First-principles data

Within r2SCAN, ScAl₃O₆ (R32, No. 155) is found to have a crystal density of 3.98 g/cm3, an energy above the convex hull of competing phases of 60 meV per atom and an E_coh of 6.57 eV per atom.

BiCdF₆ (R3̄, No. 148) was studied in r2SCAN, where its net magnetic moment μ equals 0.00 μ_B/atom.

CsAu₂N (Fd3̄m, No. 227) was studied in r²SCAN+rVV10, where its cell volume per atom equals 25.6 A^3/atom.

Within PBE, CsBi₂F₇ (P6₃/mmc, No. 194) is found to have a cell volume per atom of 19.2 A^3/atom.

FeSnSe2 (P4/nmm) was studied in PBE, where its crystal density equals 5.26 g/cm3, its energy above the convex hull of competing phases equals 71 meV per atom, its E_coh equals 3.64 eV per atom and its D(EF) equals 0.24 per eV per atom.

Within HSE06, RaZn₂As₂ (I4/mmm, No. 139) is found to have a theoretical band gap of 0.46 eV.

Within r²SCAN+U, Li2Ni2TiO5 (C2/c) is found to have a crystal density of 4.91 g/cm3 and an energy above the convex hull of competing phases of 43 meV per atom.

RbNa₂Be₃Sb₃ (P6̄2m, No. 189) was studied in HSEsol, where its net magnetic moment μ equals 0.00 μ_B/atom.

Within DD-r²SCANH with spin-orbit coupling, Y₃Sc₂Al₃O₁₂ (Ia3̄d, No. 230) is found to have a theoretical band gap of 7.44 eV. Experimentally, Y3Sc2Al3O12 (Ia-3d) has a band gap of 6.0 eV (garnet, 298 K).

norrishite (KLiMn₂Si₄O₁₂) was studied in r²SCAN+U, where its maximum local magnetic moment equals 3.26 μ_B, its saturation magnetization equals 0.00 T and its FM stabilisation energy against the most favourable competing order equals -60 meV per magnetic atom.

Rb₂PtP₂ (Cmcm, No. 63) was studied in PBE, where its cell volume per atom equals 30.0 A^3/atom.

Within r2SCAN, LiBi₂AuSe₄ (C2/c, No. 15) is found to have a theoretical minimum direct energy gap of 1.43 eV.